When a Si atom (bonded to 4 N at 1.70 to 1.78 Å; 3.4 Å from the defect's centre; 3.2 Å into the amorphous Si3N4 from the interface at the N face (000-1) of Al0.25Ga0.75N) at an N vacancy (charge +1; 4.0 Å into the amorphous Si3N4 from the interface at the N face (000-1) of Al0.25Ga0.75N) in a stack of Si3N4 on the polar faces of Al0.25Ga0.75N is calculated with PBEsol ΔSCF on HSE06 geometries (remark: atoms' shifts narrowly missed their lab check; one small model of the interface; the frozen core made Si's shifts 12% too large in test molecules), the core-level Si 2p binding-energy shift (relative to the mean line inside the amorphous Si3N4 without the defect) is 0.35 eV, the initial-state part of the Si 2p shift (relative to the mean line inside the amorphous Si3N4 without the defect) is 0.47 eV and the final-state (screening) part of the Si 2p shift (relative to the mean line inside the amorphous Si3N4 without the defect) is -0.12 eV.